First-principles data

MgSn₂Bi (P2₁/m) was studied in r2SCAN+rVV10, where its density equals 7.20 g cm⁻³.
ErCo₉Si₂ (I4₁/amd) was studied in r2SCAN meta-GGA, where its density equals 8.66 g cm⁻³.
K3Sm(BO3)2 (Pnma) was studied in r2SCAN meta-GGA, where its density equals 3.58 g cm⁻³.
Within r2SCAN meta-GGA, Yb4Mg3H14 (P-62m) is found to have a density of 5.95 g cm⁻³.
LiSrTa₂O₆(OH) (Ama2) was studied in r2SCAN meta-GGA, where its density equals 6.56 g cm⁻³.
Within r2SCAN+rVV10, BiCu2InSe4 (I-42m) (remark: elastically unstable) is found to have a density of 6.17 g cm⁻³.
6H-perovskite Ba₃SmIr₂O₉ was studied in r2SCAN meta-GGA, where its density equals 8.09 g cm⁻³.
Zn₂In₂Sn (P2/m) was studied in r2SCAN meta-GGA (remark: elastically unstable), where its density equals 7.08 g cm⁻³.
ZrPt₂Zn (Fm3̄m) was studied in r2SCAN meta-GGA, where its density equals 13.7 g cm⁻³.
Within r2SCAN meta-GGA, LaZn₇Al₅ (Imm2) is found to have a density of 5.55 g cm⁻³.
Ca8MgRh2 (C2/m) was studied in r2SCAN meta-GGA (remark: elastically unstable), where its density equals 2.63 g cm⁻³.
Within r2SCAN meta-GGA, Ba₄ZnGa₃ (Pmm2) is found to have a density of 4.95 g cm⁻³.